Formula & Symmetry & Method & G-modulus [GPa] & Young's modulus E [GPa] \\
\hline
AlGeTe & R-3m & r2SCAN+D4 & 18 & 45 \\
NiTh$_{2}$N$_{3}$ & Immm, #71 & DFT (r2SCAN) & 96 & 248 \\